compound  space group  case  theory  remark  result
M-phase (P21/c) Hf₀.₅Zr₀.₅O₂ (1̄01) film with 8 layers of metal ions and vacuum on both sides  -  alternating Hf/Zr atomic layers, clean surfaces  one-shot HSE06 on r2SCAN+rVV10 orbitals and geometries  not checked against measurements; the k-mesh can miss a band edge  ionisation energy (mean of both faces) 7.50 eV; electron affinity (mean of both faces) 1.68 eV; calculated band gap (counting any surface states) 5.81 eV
Ru(0001) (clean surface)  -  HfCl4 adsorbed on a full inhibitor layer of benzenethiol (bound by PhSH → C6H5* + S* + ½ H2; 1.9 per nm²), in-plane cell area 1.57 nm², pressure of the gas 10 Pa  transition-state theory on rev-vdW-DF2//r2SCAN+rVV10  not checked against measurements; the inhibitors move aside, over an unknown barrier; with estimated vibrations  log10 of the equilibrium fractional coverage by the intact molecule, ignoring reactions (250 °C) -9.9
adsorbate-free W(100)  -  one impact of a neutral 15 eV He atom, incident along the normal, on a line that passes 1.16 Å from W at the top and 1.63 Å from W at the top, slab at 0 K, at the moment of the greatest force on the projectile  r2SCAN+rVV10 on r2SCAN geometries  not checked against measurements; one trajectory, not a mean  potential energy (relative to the slab at rest and the projectile far away) 11.63 eV
reaction MoH2Cp2* → MoHCp2* + H* on Si-terminated tetragonal MoSi2(112) precovered with 15.7 Si per nm²  -  1.65 nm² surface supercell  harmonic transition-state theory on r2SCAN+rVV10//rev-vdW-DF2  the same calculation in rev-vdW-DF2 missed its lab check on clean surfaces' barriers; the surface itself rearranges; the layer rearranges into a lower form than its reference; an adsorbed state may be short-lived; the barrier may be far too high, as the path may not begin at the reactant's lowest pose; the search may have missed a lower arrangement of the layer; the layer is metastable; may be too fast, as any rise to the separated fragments isn't counted  log10 of the forward rate constant in s⁻¹ (200 °C) 0.0; log10 of the forward rate constant in s⁻¹ (300 °C) 2.2; log10 of the forward rate constant in s⁻¹ (400 °C) 3.8
anatase TiO₂(001) surface hydroxylated with 4.7 singly coordinated (terminal) OH per nm²  -  reaction O-H* + TiCl4 → O-TiCl3* + HCl (first ligand exchange), surface cell area 1.28 nm²  RPBE//r2SCAN+rVV10  not checked against measurements; a more strongly bound state lies off this path  adsorption energy before reaction (negative if bound) 0.21 eV
4H-polytype SiC, (0001) surface with bilayer steps, remaining dangling bonds terminated by H  -  reaction N2(g) → N2* (addition to dangling bonds; one N atom bonds to each site) at two neighbouring atoms of a step's edge (bare C and bare C), surface cell area 2.62 nm²  r2SCAN+rVV10  its electronic state is in doubt  zero-point correction to the activation barrier (from the adsorbed state) -0.01 eV; zero-point correction to the transition-state energy (relative to the separated reactants) 0.01 eV
Σ21 (4-21)[11-2] symmetric tilt grain boundary in bcc Ta  -  -  DFT (PBEsol)  not checked against measurements  work of separation 4.34 J/m²
IGZO  P2/m  interstitial oxygen, cation-ordered cell, M = 1 μB at charge -1, M = 0 μB at charge -2  HSE06 hybrid DFT  one charge is never the lowest (negative U)  transition level above valence band (-1/-2) 2.26 eV; transition level below conduction band (-1/-2) 0.76 eV
Hf₀.₅Zr₀.₅O₂:Ce (Pca2₁, Ce on 12.5% of cation sites)  -  (111) film, εxx = εyy = 0%, single SQS cell (Hf₁₄Zr₁₄Ce₄O₆₄)  r2SCAN+rVV10  -  mean Bader charge of Ce 2.41 e; mean Bader charge of Hf 2.73 e; mean Bader charge of Zr 2.69 e; mean Bader charge of O -1.34 e
gaseous Be(NEtMe)2  -  -  PBE0-D3(BJ)  -  Be-N distance (centre to ligand) 1.511 Å; intrinsic atomic orbital charge on the central Be 1.55 e; Bader charge on the central Be 1.69 e
amorphous oxide with a metal composition of In:Ga:Zn = 1:3:2  -  O atom (bonded to 1 In, 2 Ga and 1 Zn; to 1 In, 1 Ga and 2 Zn without the defect; 3.84 Å from the defect) at interstitial H (charge -1; as H on metal; nearest metals Ga at 1.6 Å, Ga at 2.4 Å, Zn at 2.4 Å, Ga at 2.8 Å and Zn at 2.9 Å)  r2SCAN meta-GGA  not checked against measurements; a learned potential made the glass; usually not the lowest form at this charge; includes a lasting rearrangement of the glass; without the cell's charged background, about 0.2 eV higher per unit of positive charge; with the core hole its sign may differ  initial-state O 1s binding-energy shift (relative to its element's mean in the defect-free film) -0.15 eV; initial-state O 1s binding-energy shift (relative to the same atom without the defect) 0.03 eV
amorphous Ga-Zn oxide (Ga:Zn = 1:2)  -  Zn atom (bonded to 4 O at 1.92 to 2.10 Å), defect-free, quenched sample 2  HSE06 on r2SCAN geometries  such values missed their lab check; a learned potential made the glass  quadrupole coupling C_Q of ⁶⁷Zn 18.0 MHz
amorphous SiO₂ film surface with an areal OH density of 4.1/nm²  -  TiCl4 adsorbed on a full inhibitor layer of acetic acid (bound by AcOH + OH* → C2H3O2* + H2O; 3.4 per nm²), less one molecule per cell,, in-plane cell area 1.45 nm², pressure of the gas 10 Pa  transition-state theory on r2SCAN+rVV10  not checked against measurements; one patch of a glass that a learned potential made; the slab has a lower form; with estimated vibrations  log10 of the equilibrium fractional coverage by the intact molecule, ignoring reactions (250 °C) -4.2
diamond cubic Si  Fd-3m  Au on Si's site next to N on Si's site, charge -1, spin 1/2, about Cs symmetry, nucleus: Si with 3 Si at 2.31 to 2.34 Å and 1 Au at 2.36 Å, 2.36 Å from the atom with the most spin  r2SCAN on HSE06 geometries  rough, as it's sensitive to the k-mesh; the isotropic part lacks core polarization  isotropic ²⁹Si hyperfine coupling a 24.3 MHz; axial ²⁹Si hyperfine coupling b (A∥ = a + 2b) 1.00 MHz
supported Al_4 cluster on θ-TaN(0001) terminated by a complete NH layer at the next N positions  -  no reaction with the surface  DFT (PBEsol)  the same calculation in r2SCAN+rVV10 missed its lab check; rests on an intact structure that is metastable against reacting with the surface; an idealized termination  energy of the heaped or upright form less the flat-lying form -0.94 eV
gold  Fm3̄m  Cd substituting for Au at the (111) coherent twin boundary, referenced to the corresponding site in the bulk crystal  RPBE on rescaled r2SCAN geometries (VASP)  not checked against measurements  site energy (0.0 Å from the fault's middle, in hexagonal stacking) -0.022 eV; site energy (2.4 Å from the fault's middle, in cubic stacking) -0.014 eV
one Ne atom on free-standing graphene with a divacancy  -  TS geometry for crossing the membrane  r2SCAN+rVV10  -  harmonic wavenumber of the guest with the sheet held still (highest mode) 635 cm-1; harmonic wavenumber of the guest with the sheet held still (2nd highest mode) 407 cm-1; imaginary wavenumber along the path with the sheet held still 323 cm-1
one Ir atom on suspended single-layer 1H-MoSe₂ with two adjacent Se2 double vacancies, each an empty column  -  saddle-point geometry for through-sheet diffusion  r2SCAN+rVV10  -  deformation energy of the sheet 0.67 eV
electron-induced loss of a singly charged fluorine cation from gas-phase IrF(CO)₃ leaving neutral Ir(CO)₃ and 2 free electrons  -  -  r2SCAN-D4//ωB97X-D3(BJ)  not checked against measurements  thermochemical threshold energy at 0 K 22.19 eV
dinickel silicide  Pnma  (101)-oriented single crystal, current direction [010], completely diffuse boundary scattering at the surfaces  r2SCAN + a Boltzmann size-effect model  not checked against measurements; its bulk resistivity comes from a calculation that missed its lab check  square-wire resistivity at 295 K (5 nm wide) 39.2 μΩ cm; square-wire resistivity at 295 K (10 nm wide) 27.8 μΩ cm; square-wire resistivity at 295 K (20 nm wide) 22.0 μΩ cm
a rearranged form of fluorinated monoclinic HfO2(-111), with F, after replacing 2.3 O per nm² by 2 F each  -  1.31 nm² cell  rev-vdW-DF2//r2SCAN+rVV10  a rebuilt layer, which a real surface needn't reach  shift of the vacuum level from the unmodified surface (against the potential deep in the slab) -0.83 eV
isolated neutral H–Hf atom pair  -  lowest-energy electronic solution found, vs. two non-interacting atoms  scalar-relativistic LDA  not checked against measurements  interaction energy (0.3 Å apart) 488.3 eV; interaction energy (0.35 Å apart) 333.4 eV; interaction energy (0.4 Å apart) 236.0 eV
the reaction cyclo[CH2CH2CH2CH2CHCH]* → cyclo[CH2CH2CH2CHCHCH]* + H* on Mo(110)  -  -  harmonic transition-state theory on optB88-vdW//rev-vdW-DF2  the same calculation in rev-vdW-DF2 missed its lab check on barriers  log10 of the forward rate constant in s⁻¹ (200 °C) 11.6; log10 of the forward rate constant in s⁻¹ (300 °C) 11.8; log10 of the forward rate constant in s⁻¹ (400 °C) 12.0; log10 of the backward rate constant in s⁻¹ (300 °C, per site at unit coverages) 6.4; log10 of the reaction probability per collision from the gas (300 °C) 0.0
tetragonal Sr:HfO₂ (space group P42/nmc) with 6.25% Sr on the cation sublattice, 3.12% compensating vacancies on the O sublattice and sequential dopant filling of adjacent cation layers perpendicular to the polar phase's c axis  -  Hf₃₀Sr₂O₆₂ periodic cell, no epitaxial constraint, relaxed lattice  DFT (PBEsol)  not checked against measurements; the tetragonal cell is distorted, and is tetragonal only on average  shortest edge of the pseudocubic cell 5.094 Å; middle edge of the pseudocubic cell 5.106 Å; longest edge of the pseudocubic cell 5.142 Å
gas-phase dissociative electron attachment e⁻ + SiH(NHtBu)2 → SiH(NHtBu)⁻ + NHtBu  -  -  ωB97M-V//ωB97X-D3(BJ)  not checked against measurements  thermochemical threshold energy at 0 K 2.45 eV
HfSiO4 on Si(001)  -  O atom (bonded to 2 Si at 1.70 to 1.72 Å and 1 Hf at 2.47 Å; 0.2 Å into the amorphous HfSiO4 from the interface) in a stack  PBEsol ΔSCF on HSE06 geometries  atoms' shifts narrowly missed their lab check; one small model of the interface  core-level O 1s binding-energy shift (relative to the mean line inside the amorphous HfSiO4) 0.60 eV; initial-state part of the O 1s shift (relative to the mean line inside the amorphous HfSiO4) 1.30 eV; final-state (screening) part of the O 1s shift (relative to the mean line inside the amorphous HfSiO4) -0.70 eV
amorphous oxide with a metal composition of In:Ga:Zn = 1:3:6  -  O atom (bonded to 3 Zn; 1.65 Å from the defect) at interstitial H (charge +1; as a hydroxyl; nearest metals Zn at 2.4 Å, Ga at 2.5 Å, Zn at 2.6 Å, Zn at 2.8 Å and Zn at 2.9 Å)  r2SCAN meta-GGA  not checked against measurements; a learned potential made the glass; without the cell's charged background, about 0.2 eV higher per unit of positive charge; with the core hole its sign may differ  initial-state O 1s binding-energy shift (relative to its element's mean in the defect-free film) 0.15 eV; initial-state O 1s binding-energy shift (relative to the same atom without the defect) 0.64 eV
first transition state in the aqueous cleavage of the Si-O bond of Si(OH)3-OH by H2SO4  -  3 further explicit waters, etchant at 1 mol/L, its parts already together, associative path; at this point: Si-O forms and 2 H transfers  ωB97M-V/SMD//B3LYP-D4  -  Si-O Wiberg bond order (bond to the leaving group) 0.74; intrinsic atomic orbital charge on the central Si 1.91 e; intrinsic atomic orbital charge on the leaving O -0.90 e; Si-O Wiberg bond order (forming bond) 0.25
amorphous oxide with a metal composition of In:Ga:Zn = 2:1:1  -  Ga atom (with a share of the trapped electrons; neighbours O at 1.91, 1.94 and 2.02 Å; nearest metal Zn at 2.48 Å; 1.62 Å from the defect) at an O vacancy (charge 0; the missing O was bonded to 1 Ga and 2 Zn; nearest metals Ga at 1.6 Å, Zn at 1.6 Å, Zn at 2.8 Å, Zn at 3.0 Å and Zn at 3.3 Å)  r2SCAN ΔSCF  not checked against measurements; a learned potential made the glass  core-level Ga 2p binding-energy shift (relative to its element's mean in the defect-free film) -0.30 eV
SiClN(CH3)2 adsorbed on Si-terminated CoSi2(111)  -  -  rev-vdW-DF2  -  shortest bond from adsorbate N to surface Si 2.06 Å; shortest bond from adsorbate Si to surface Co 2.18 Å; shortest bond from adsorbate Si to surface Si 2.36 Å; longest C-N bond length within the adsorbate 1.49 Å; N-Si bond length within the adsorbate 1.86 Å; Si-Cl bond length within the adsorbate 2.09 Å
fluorine-terminated m-ZrO₂(1̄11) with a F surface density of 18.0 nm⁻²  -  ligand transfer F* + SiHCl(CH3)2 → Cl* + SiHF(CH3)2, which hands Cl to a top Zr atom (originally bonded to 5 F and 3 O), surface unit cell of 1.33 nm²  RPBE//r2SCAN+rVV10  not checked against measurements; the ligand ends on another atom; the starting site has a lower form; the surface is metastable, as it has a lower form  reaction energy (from the separated reactants to the separated products) 0.27 eV
bare, step-free CsCl-type IrAl(100) surface with Ir as the terminating layer  -  (1×1) slab  r2SCAN + Boltzmann transport  this method missed its lab check on pure metals  diffuseness 1 - p of electron scattering (share of drift momentum lost, 0 if specular) 0.006; added resistivity times thickness per surface of a thick film 0.33 μΩ cm nm; diffuseness 1 - p of electron scattering (share of drift momentum lost, 0 if specular) (before relaxation) 0.003; added resistivity times thickness per surface of a thick film (if it were fully diffuse) 50.28 μΩ cm nm